Simulation summary

1. intermetallic Fe₅CoGa₂ (space group Pbam): PBEsol density of states within about 0.4 eV of the Fermi level 0.753 states/eV per atom, spin polarisation near the Fermi level -50.32 %, largest spin moment on one atom 2.390 μB
2. C20H20AsF6O4S12 (space group P-1), at 3 GPa: r2SCAN+D3(BJ) density of states within about 0.4 eV of the Fermi level 0.063 states/eV per atom
3. barium zinc oxide (Ba₆Zn₅O₁₅) (space group R32): r2SCAN (remark: doubtful: a missing or small moment may come from starting with too little spin, or none) density of states within about 0.4 eV of the Fermi level 1.050 states/eV per atom
4. ruthenium sulfide (RuS₄) (space group C2/c): LDA (remark: doubtful: it relaxed to a cell whose proportions differ from the given one's by over 8%) density of states within about 0.4 eV of the Fermi level 0.629 states/eV per atom
5. intermetallic MnFe₃Ni₁₂ (space group P4/mmm), +1% uniaxial strain along [110]: PBEsol density of states within about 0.4 eV of the Fermi level 0.843 states/eV per atom, spin polarisation near the Fermi level -38.71 %, largest spin moment on one atom 3.229 μB, energy relative to the unstrained cell 0.939 meV/atom, uniaxial stress, positive in tension 2.817 GPa
6. cerium antimonide (CeSb₅) (space group C2/m): r2SCAN density of states within about 0.4 eV of the Fermi level 1.021 states/eV per atom
7. barium iron copper oxide (Ba₃Fe₂CuO₈) (space group Pmmm), on the lattice of Sr3Fe2CuO8: PBEsol density of states within about 0.4 eV of the Fermi level 0.239 states/eV per atom, spin polarisation near the Fermi level -32.40 %, largest spin moment on one atom 2.635 μB
8. rhenium tungsten molybdenum selenide (ReW₂MoSe₈) (space group Imm2): GFN1-xTB (tight binding) density of states within about 0.4 eV of the Fermi level 0.225 states/eV per atom